Simulation summary

We ran ωB97X-D3(BJ) on gaseous IrOF⁺ (doublet, cation of: fluorooxoiridium) and found that its zero-point energy E_ZP is 0.129 eV.
When gaseous Al(SiH3)⁻ (doublet, anion of: (silyl)aluminium) is calculated with ωB97X-D3(BJ), the zero-point energy E_ZP is 0.610 eV, the lowest harmonic wavenumber ν̃_min is 264 cm⁻¹ and the highest harmonic frequency is 2057 cm⁻¹.
We ran ωB97X-D3(BJ) on gaseous RuCl2(CO)3⁺ (doublet, cation of: tricarbonyldichlororuthenium) and found that its zero-point energy E_ZP is 0.761 eV.
When gaseous GaMe3(OH2)⁺ (doublet, cation of: aquatrimethylgallium) is calculated with ωB97X-D3(BJ), the zero-point energy E_ZP is 3.548 eV.
When gaseous Cu(NH2)(acac) (name: (acetylacetonato)(amido)copper) is calculated with ωB97X-D3(BJ), the zero-point energy E_ZP is 3.771 eV.
We ran ωB97X-D3(BJ) on gaseous ReOF3⁻ (doublet, anion of: trifluorooxorhenium) and found that its zero-point energy E_ZP is 0.237 eV, its lowest harmonic wavenumber ν̃_min is 57 cm⁻¹ and its highest harmonic frequency is 1065 cm⁻¹.
When gaseous NiCp(allyl)⁻ (doublet, anion of: (allyl)(cyclopentadienyl)nickel) is calculated with ωB97X-D3(BJ), the zero-point energy E_ZP is 4.077 eV.
We ran ωB97X-D3(BJ) on gaseous SiH2I⁺ (singlet, cation of: iodosilyl radical) and found that its zero-point energy E_ZP is 0.455 eV.
We ran ωB97X-D3(BJ) on gaseous GeH(NMe2)2⁻ (singlet, anion of: bis(dimethylamido)hydridogermanium) and found that its zero-point energy E_ZP is 4.604 eV.
We ran ωB97X-D3(BJ) on gaseous Mo(PF3)2 (name: bis(trifluorophosphine)molybdenum) (remark: a ground state's spin is unsure) and found that its zero-point energy E_ZP is 0.578 eV.
We ran ωB97X-D3(BJ) on gaseous Ta(NMe2)2⁺ (singlet, cation of: bis(dimethylamido)tantalum) (remark: a ground state's spin is unsure) and found that its zero-point energy E_ZP is 4.489 eV.
We ran ωB97X-D3(BJ) on gaseous Co(O)H2⁺ (triplet, rearranged, cation of: dihydridooxocobalt) and found that its zero-point energy E_ZP is 0.652 eV.
When gaseous WCl5(SMe2)⁻ (triplet, anion of: pentachloro(dimethyl sulfide)tungsten) is calculated with ωB97X-D3(BJ), the zero-point energy E_ZP is 2.309 eV.
When gaseous AlCl2(NMe3)⁺ (singlet, cation of: dichloro(trimethylamine)aluminium) is calculated with ωB97X-D3(BJ), the zero-point energy E_ZP is 3.491 eV.
We ran ωB97X-D3(BJ) on gaseous LaS (name: lanthanum monosulfide) and found that its zero-point energy E_ZP is 0.031 eV and its harmonic frequency ω_e is 496 cm⁻¹.
We ran ωB97X-D3(BJ) on gaseous GeEtCl2 (name: dichloro(ethyl)germanium) and found that its zero-point energy E_ZP is 1.866 eV.
When gaseous InCl(PH3)⁺ (doublet, cation of: chloro(phosphine)indium) is calculated with ωB97X-D3(BJ), the zero-point energy E_ZP is 0.761 eV, the lowest harmonic wavenumber ν̃_min is 62 cm⁻¹ and the highest harmonic frequency is 2557 cm⁻¹.
When gaseous MoO2Cl2(NHMe2)⁻ (doublet, anion of: dichloro(dimethylamine)dioxomolybdenum) is calculated with ωB97X-D3(BJ), the zero-point energy E_ZP is 2.854 eV.
We ran ωB97X-D3(BJ) on gaseous RhCp(CO)(PF3)⁺ (doublet, cation of: carbonyl(cyclopentadienyl)(trifluorophosphine)rhodium) and found that its zero-point energy E_ZP is 2.860 eV.
We ran ωB97X-D3(BJ) on gaseous GaH(OH) (name: hydrido(hydroxo)gallium) and found that its zero-point energy E_ZP is 0.506 eV.
We ran ωB97X-D3(BJ) on gaseous WOCl4(NHMe2) (name: tetrachloro(dimethylamine)oxotungsten) and found that its zero-point energy E_ZP is 2.890 eV.
When gaseous Ag(CO) (name: carbonylsilver) is calculated with ωB97X-D3(BJ), the zero-point energy E_ZP is 0.152 eV.
We ran ωB97X-D3(BJ) on gaseous AlCl3(PH3)⁻ (doublet, anion of: trichloro(phosphine)aluminium) and found that its zero-point energy E_ZP is 0.764 eV, its lowest harmonic wavenumber ν̃_min is 64 cm⁻¹ and its highest harmonic frequency is 2454 cm⁻¹.
We ran ωB97X-D3(BJ) on gaseous AlCl3⁻ (doublet, anion of: aluminium trichloride) and found that its zero-point energy E_ZP is 0.108 eV.
We ran ωB97X-D3(BJ) on gaseous HC3N⁻ (doublet, anion of: cyanoacetylene) and found that its zero-point energy E_ZP is 0.657 eV, its lowest harmonic wavenumber ν̃_min is 170 cm⁻¹ and its highest harmonic frequency is 3022 cm⁻¹.
We ran ωB97X-D3(BJ) on gaseous W(CO)4(NCMe)⁺ (doublet, cation of: (acetonitrile)tetracarbonyltungsten) and found that its zero-point energy E_ZP is 2.171 eV.
We ran ωB97X-D3(BJ) on gaseous tBu-amd (name: the neutral radical of the N,N'-di-tert-butylacetamidinato ligand) and found that its zero-point energy E_ZP is 8.107 eV.
When gaseous HfF2(NMe2)2 (name: bis(dimethylamido)difluorohafnium) is calculated with ωB97X-D3(BJ), the zero-point energy E_ZP is 4.562 eV.
When gaseous GaH2Ph⁻ (doublet, anion of: dihydrido(phenyl)gallium) is calculated with ωB97X-D3(BJ), the zero-point energy E_ZP is 2.775 eV.
When gaseous RhF2Cl⁻ (doublet, anion of: chlorodifluororhodium) is calculated with ωB97X-D3(BJ) (remark: a ground state's spin is unsure), the zero-point energy E_ZP is 0.120 eV.
We ran ωB97X-D3(BJ) on gaseous AlCl3(OH2)⁻ (doublet, in loosely held pieces, anion of: aquatrichloroaluminium) and found that its zero-point energy E_ZP is 0.495 eV, its lowest harmonic wavenumber ν̃_min is 30 cm⁻¹ and its highest harmonic frequency is 3950 cm⁻¹.
We ran ωB97X-D3(BJ) on gaseous VF3⁺ (doublet, cation of: vanadium trifluoride) and found that its zero-point energy E_ZP is 0.197 eV.